Computed values

ordered inverse spinel zinc orthostannate [P4122], temperature: 300 by r²SCAN => lattice thermal conductivity in its best direction at 300 K by the Boltzmann equation in r2SCAN 9.61 W/(m K), mean lattice thermal conductivity with one isotope of each element at 300 K by the Boltzmann equation in r2SCAN 9.51 W/(m K), share of the heat-carrying phonons' scattering that is by four-phonon collisions at 300 K by the Boltzmann equation in r2SCAN 6.8 %, free path beyond which half of the heat is carried at 300 K by the Boltzmann equation in r2SCAN 169.6 nm, lattice thermal conductivity along a at 300 K by the Boltzmann equation in r2SCAN 9.30 W/(m K), lattice thermal conductivity along b at 300 K by the Boltzmann equation in r2SCAN 9.30 W/(m K)
hexagonal FeN3O3Cl [P63mc] by r2SCAN+U+rVV10 => largest atomic moment 2.58 μB, magnetisation 0.00 T, lead of parallel spins over the best other order -15 meV per magnetic atom
orthorhombic CrOF [Pmn21] by r2SCAN+U => density 4.57 g/cm³, energy above competing phases 86 meV/atom
trigonal Hf3TaAl2C2 [P3m1] by isotropic Eliashberg theory in r2SCAN => superconducting temperature by isotropic Eliashberg theory 0.0 K